r2SCAN+rVV10 run on MgTlBi (Cmcm, no. 63) finished: average volume per atom = 29.0 A^3/atom
DFT (r2SCAN) run on HfGeO4 (I41/a) finished: density = 8.44 g/cc, decomposition energy (negative if stable) = -18 meV atom⁻¹, cohesive energy per atom = 6.43 eV/atom
DFT (r2SCAN) run on Hf3Ni2IrH3 (C2/c) finished: magnetic moment per atom = 0.00 μ_B/atom
DFT (r2SCAN) run on CuNbS3 (Pnma, no. 62) finished: K0 = 23 GPa